Calculations on Ge2Sc2Se5 in Cm, monoclinic with DFT-PBEsol (remark: doubtful) yield a m_h* (harmonic average over directions) of 0.331 m₀. With hybrid DFT (HSE06), we obtain for H2Sr2Te in C2/m, monoclinic (remark: doubtful) a m_h* (harmonic average over directions) of 0.631 m₀. With DFT-PBEsol, we obtain for Ag5I6Li in P31m, trigonal a m_h* (harmonic average over directions) of 0.508 m₀, a Voigt–Reuss–Hill shear modulus of 5.82 GPa, a Young's modulus E in the Hill approximation of 16.34 GPa, a highest phonon frequency at q = 0 for the cell used in the calculation of 276.2 cm⁻¹, an enthalpy of mixing ΔH_mix from the P63mc end members AgI and LiI of 1.130 meV atom⁻¹ and a Hill-averaged Poisson ratio of 0.404. With rVV10, we obtain for a two-dimensional (2D) nanosheet of Pt3Se10Zr2 in C2/m, monoclinic (2 layers) a m_h* (harmonic average over directions) of 0.950 m₀. With rVV10, we obtain for Bi3S2SbSe4 in Pm, monoclinic a m_h* (harmonic average over directions) of 0.380 m₀, a Voigt–Reuss–Hill shear modulus of 21.18 GPa, a Young's modulus E in the Hill approximation of 53.40 GPa, a highest phonon frequency at q = 0 for the cell used in the calculation of 228.8 cm⁻¹, an enthalpy of mixing ΔH_mix from the R3m end members Sb2SSe2 and Bi2SSe2 of 2.505 meV atom⁻¹ and a Hill-averaged Poisson ratio of 0.260. Calculations on BrINbSe2 in P-1, triclinic with HSE06+D3(BJ) (remark: doubtful) yield a m_h* (harmonic average over directions) of 1.337 m₀. Calculations on MnO6PbTe in P312, trigonal with LDA+U (remark: not the ground state) yield a m_h* (harmonic average over directions) of 0.537 m₀ and a maximum local spin moment of 3.020 μ_B. With DFT (LDA), we obtain for a two-dimensional (2D) nanosheet of HfS6SnTi in Cm, monoclinic (3 layers) a m_h* (harmonic average over directions) of 0.372 m₀. Calculations on FH2K2Rb in I4/mmm, tetragonal with DFT (LDA) yield a m_h* (harmonic average over directions) of 1.276 m₀. With DFT-PBEsol, we obtain for BaBr6Ca2 in P-31m, trigonal (remark: doubtful) a m_h* (harmonic average over directions) of 1.588 m₀. Calculations on a two-dimensional (2D) nanosheet of C3NH5Br in P-1, triclinic (2 layers) with HSE06+D3 (remark: doubtful) yield a m_h* (harmonic average over directions) of 6.077 m₀. Calculations on Fr2I4Sn in I4/mmm, tetragonal with r2SCAN+SOC yield a m_h* (harmonic average over directions) of 0.143 m₀.